Simulation summary

Al self-diffusion in bulk fcc Al; RPBE (remark: the same calculation in r2SCAN missed its lab check); migration barrier of the Al vacancy: 0.60 eV; migration barrier of the Al self-interstitial: 0.11 eV
Al self-diffusion along the coincidence interface of Al(111) with Al2-terminated α-Al2O3(0001), commensurate 3:1 interface supercell, rotated 30°, Al2O3 strained 2.8%/2.8%; DFT (PBEsol) (remark: the same calculation in r2SCAN missed its lab check; an idealized interface; the interface's composition is only metastable; a lower structure of the clean boundary exists); migration barrier of the Al vacancy (along [-101]): 0.45 eV; migration barrier of the Al vacancy (along [1-21]): 0.45 eV; migration barrier of the Al self-interstitial (along [-101]): 0.45 eV; migration barrier of the Al self-interstitial (along [1-21]): 0.45 eV